DFT results

Crystal & Symmetry & Case & Functional & Remark & Result \\
\hline
monoclinic HfO2 & P21/c & Sr on Hf's site next to Ta on Hf's site, charge -2, spin 1/2, about C1 symmetry, nucleus: O with 1 Hf at 1.98 Å, 1 Ta at 2.00 Å and 1 Sr at 2.43 Å, 2.0 Å from the atom with the most spin & PBEsol on HSE06 geometries & - & isotropic ¹⁷O hyperfine coupling a 5.35 MHz; axial ¹⁷O hyperfine coupling b (A∥ = a + 2b) -2.83 MHz; net spin on the atom (in its Voronoi cell) 0.040 electrons \\
α-Al2O3 & - & germanium incorporated on the aluminum sublattice next to germanium incorporated on the aluminum sublattice, charge +1, spin 1/2, about C3 symmetry, nucleus: O with 3 Al at 1.85 to 2.00 Å and 1 Ge at 1.89 Å, 1.89 Å from the atom with the most spin, mean of 3 alike & DD-PBE0 on HSE06 geometries & this charge is never the stable one & isotropic ¹⁷O hyperfine coupling a -128 MHz; axial ¹⁷O hyperfine coupling b (A∥ = a + 2b) -19.1 MHz; net spin on the atom (in its Voronoi cell) 0.110 electrons \\
monoclinic ZrO2 & - & vacant oxygen site next to strontium incorporated on the zirconium sublattice, charge +1, spin 1/2, on the O site with 3 Zr at a mean 2.09 Å, about C1 symmetry, nucleus: O with 3 Zr at 2.10 to 2.19 Å, 1 O at 2.24 Å and 1 Sr at 2.40 Å, 2.24 Å from the atom with the most spin & PBEsol on HSE06 geometries & this charge is never the stable one & isotropic ¹⁷O hyperfine coupling a -22.0 MHz; axial ¹⁷O hyperfine coupling b (A∥ = a + 2b) -34.5 MHz; quadrupole coupling eQVzz/h of ¹⁷O -2.75 MHz; net spin on the atom (in its Voronoi cell) 0.218 electrons \\